Computed values

Al1 As1, (10-10) slab, thickness ≈ 14 Å, Sb substituted for the outermost As | DFT (LDA) | computed minimum direct band gap: 0.754 eV
marcasite-type RuP2 (space group No. 58), point defect Rh_Ru, sublattice concentration 1/8 | DFT-PBEsol (remark: doubtful: it includes the strain energy of another functional's geometry) | ΔE_sub: 0.15 eV